{"formula": "CHNC(ads) → CH(ads) + CN(ads) on Ni(111)", "xc": "r²SCAN+rVV10//rev-vdW-DF2", "remark": "the same calculation in rev-vdW-DF2 missed its lab check", "ETS − EIS, with the adsorbed reactant as initial state [eV]": 0.40}
{"formula": "reactant complex of the gas-phase abstraction Ni(acac)2 + OH → Ni(CH3C(O)CHC(CH2)O)(acac) + H2O", "case": "quartet; acac: acetylacetonate", "xc": "r²SCAN-D4//ωB97X-D3(BJ)", "remark": "not checked against measurements; a ground state's spin is unsure", "298 K enthalpy referenced to the isolated reactants [kJ mol⁻¹]": -152.8}
{"formula": "cleavage of the silicon–bromine bond by aqueous F⁻ on a halogen-etched silicon surface modeled as a Si(SiH₃)₃–Br cluster", "case": "associative pathway, 3 additional explicit waters, etchant concentration 1 mol/L", "xc": "B3LYP-D4/C-PCM", "remark": "this method missed its lab check; rough, as its top isn't a saddle", "ΔG(lower → upper point) at T = 25 °C using the barrier-determining pair from ωB97M-V [kJ mol⁻¹]": 54.1}
{"formula": "bare W(110) versus amorphous Si₃N₄ with 4.3 NH₂ and 4.3 NH per nm²", "case": "initial uptake of MoCl5 after the inhibitor tris(dimethylamino)(methyl)silane (100 Pa; a layer with a one-molecule gap in each cell wherever it stays), under 10 Pa of precursor", "xc": "transition-state theory on optB88-vdW//r²SCAN+rVV10 (no better than guessing on published processes)", "remark": "r2SCAN+rVV10 missed its lab check on sticking probabilities; first steps on ideal surfaces, not a film's selectivity; one patch of a glass that a learned potential made; the slab has a lower form; this approach missed its lab check on selectivity; uptake on Si3N4 may be too high; uptake on W(110) may be too high", "log10 of the uptake rate ratio of W(110) to Si₃N₄ at 250 °C": 0.0, "log10 of the uptake rate ratio of W(110) to Si₃N₄ at 400 °C": 0.0, "log10 of the uptake rate ratio of W(110) to Si₃N₄ at 550 °C": 0.4}
{"formula": "isolated neutral Ni–La atom pair", "case": "stationary Ni atom bombarded by La at the stated lab energy, classical treatment, repulsive wall only, lowest state found", "xc": "scalar-relativistic r²SCAN", "remark": "not checked against measurements", "nuclear stopping cross section at 337 eV [eV Å²]": 569, "nuclear stopping cross section at 1010 eV [eV Å²]": 1130, "nuclear stopping cross section at 3367 eV [eV Å²]": 2180, "nuclear stopping cross section at 10100 eV [eV Å²]": 3500}
{"formula": "SiO₂(101) in the α-cristobalite phase functionalized with Si-H groups at 4.9 nm⁻²", "case": "aniline adsorbed, 1.63 nm² supercell", "xc": "r²SCAN+rVV10", "remark": "not checked against measurements", "ΔE_ads for the molecularly adsorbed state (negative = stable) [eV]": -0.46}
{"formula": "clean Ru(0001) surface", "case": "reaction RuO4 → RuO3* + O* at a full inhibitor layer of CF3COOH (bound by CF3COOH → C2O2F3* + ½ H2; 6.3 per nm²), 1.57 nm² supercell", "xc": "optB88-vdW//r²SCAN+rVV10", "remark": "not checked against measurements; the inhibitors move aside, over an unknown barrier", "ΔE_rxn (separated reactants → adsorbed products) [eV]": -2.04}
{"formula": "gas-phase reaction Ni(PMe3)3 → Ni(PMe3)2 + PMe3", "xc": "a collision-limit estimate on ωB97M(2)//PBE0-D3(BJ)", "remark": "not checked against measurements", "upper-limit estimate of log10(k∞ / s⁻¹) at T = 200 °C": -0.5, "upper-limit estimate of log10(k∞ / s⁻¹) at T = 300 °C": 2.7, "upper-limit estimate of log10(k∞ / s⁻¹) at T = 400 °C": 5.0}
{"formula": "HfZrO4", "sg": "Pc", "case": "vacancy of Hf, polar orthorhombic phase, Hf and Zr in alternate (001) planes, charge -1, spin 1/2, about C1 symmetry, nucleus: O with 1 O at 1.32 Å, 1 Hf at 2.26 Å and 1 Zr at 2.42 Å, 1.32 Å from the atom with the most spin", "xc": "r²SCAN on HSE06 geometries", "remark": "the state is in doubt; in a test radical the isotropic part was over 25% off the all-electron value", "isotropic hyperfine interaction with the oxygen-17 nucleus [MHz]": -53.8, "¹⁷O anisotropic hfi parameter (A∥ − a)/2 [MHz]": -59.0}
{"formula": "the gas-phase reaction TiCp2Me2 + H2 → TiCpHMe2 + CpH", "xc": "ωB97M-V//PBE0-D3(BJ)", "remark": "not checked against measurements", "ΔH‡ (298 K), one step, relative to separated reactants [kJ mol⁻¹]": 220.4, "Δ‡G (one step, 298 K, 1 bar, from separated reactants) [kJ mol⁻¹]": 247, "Δ‡G (one step, 500 K, 1 bar, from separated reactants) [kJ mol⁻¹]": 267, "Δ‡G (one step, 700 K, 1 bar, from separated reactants) [kJ mol⁻¹]": 289}
{"formula": "β-Si₃N₄ (0001) surface with NH₂ and NH densities of 6.0 and 6.0 nm⁻², respectively", "case": "reaction N-Ti(NMe2)3* + NH3 → N-Ti(NH2)(NMe2)2* + HNMe2 (co-reactant's ligand exchange; following N-H* + Ti(NMe2)4 → N-Ti(NMe2)3* + HNMe2; the grafted Ti is bonded to one NH of the surface), 1.50 nm² surface cell", "xc": "rev-vdW-DF2//r²SCAN+rVV10", "remark": "not checked against measurements", "E_ads of the unreacted molecule (negative = bound) [eV]": -0.33, "reaction energy ΔE, separated reactants → separated products [eV]": -0.02, "energy change from separated reactants to products still adsorbed on the surface [eV]": 0.25}
{"formula": "SiH4 adsorbed on hydroxylated α-Al2O3(0001), with 15.3 bridging OH per nm²", "case": "coverage 0.73 per nm², intact", "xc": "RPA@PBEsol//r²SCAN+rVV10", "remark": "not checked against measurements", "ΔE_ads (negative means binding) [eV]": -0.18}